- Al5InAs6 (Cm), (010) surface, 12.2 Å film: HSE06 calculated electronic band gap 1.61 eV